We ran DFT-r2SCAN on Al2SrAs2 [P6_3/mmc, No. 194] (elements: Al and As) and found that its energy of the cheapest swap of Al and As is 3.70 eV.